Calculated properties

We ran r2SCAN+rVV10 on the polar Pca2₁ phase of ZrO2 with 12.5 cat.% Ti ((111) film at +2% biaxial strain, one quasi-random Zr28Ti4O64 cell) (remark: the polar phase is strongly distorted) and found that its average AIM (Bader) charge of Ti is 2.36 e, its average AIM (Bader) charge of Zr is 2.69 e and its average AIM (Bader) charge of O is -1.32 e.
When SiHSiH on the (10-11) surface of ruthenium is calculated with RPBE//rev-vdW-DF2 (remark: the same calculation in rev-vdW-DF2 missed its lab check; an adsorbate has partly split), the formation energy ΔEf with respect to gaseous SiH4 and H2 is -3.91 eV.
We ran HISS on missing oxygen atom in amorphous In-Zn oxide with an In-to-Zn atomic ratio of 1:5 (150-atom sample no. 3) (remark: a learned potential made the glass; not checked against measurements; the highest saddle's energy is only estimated; corrected for the glass's own relaxation; a lower path may be missing) and found that its long-range migration barrier from the lowest-energy site, charge state +2 is 1.48 eV.
We ran PBEsol on HSE06 geometries on Co on Si's site in diamond cubic Si (Fd-3m) (charge 0, spin 1/2, about C3v symmetry, nucleus: Si with 4 Si at 2.36 to 2.38 Å, 5.92 Å from the atom with the most spin, mean of 6 alike) (remark: not fully relaxed; another electronic state than HSE06's; may be spin-contaminated) and found that its spin density integrated over the atom's Voronoi cell is -0.002 electrons.
We ran harmonic transition-state theory on rev-vdW-DF2 on cyclo[CH(O)CHCHCHCHCHCHCH]_ads → cyclo[CHCHCHCHCHCHCHCH]_ads + O_ads at the copper (111) surface (remark: this method missed its lab check on barriers) and found that its 200 °C forward rate constant, log10(k/s⁻¹) is 9.8, its 300 °C forward rate constant, log10(k/s⁻¹) is 10.5, its 400 °C forward rate constant, log10(k/s⁻¹) is 10.9 and its common logarithm of the rate constant of the back reaction in s⁻¹ per site, at 300 °C and unit coverages is 4.4.
When substitutional Be on the Ta site in amorphous Ta2N (mean over sites) is calculated with r2SCAN meta-GGA (remark: not checked against measurements; a learned potential made the glass), the substitution energy relative to bulk Be and bulk Ta is 0.74 eV.
When a H interstitial defect neighboring Li on the Zn site in monoclinic InGaZnO4 (indium gallium zinc oxide) (P2/m) (Ga and Zn ordered in rows, charge +1, spin 1/2, about C1 symmetry, nucleus: Zn with 4 O at 1.93 to 1.98 Å, 2.53 Å from the atom with the most spin) is calculated with r2SCAN on HSE06 geometries, the quadrupole coupling constant of ⁶⁷Zn is -6.61 MHz and the spin density integrated over the atom's Voronoi cell is 0.020 electrons.
We ran r2SCAN with semicore states on an O atom (bonded to 2 In and 2 Zn at 1.97 to 2.15 Å) in amorphous oxide with a metal composition of In:Ga:Zn = 3:1:2 (defect-free, quenched sample 6) (remark: such values missed their lab check; a learned potential made the glass) and found that its NQCC C_Q for ¹⁷O is 1.29 MHz.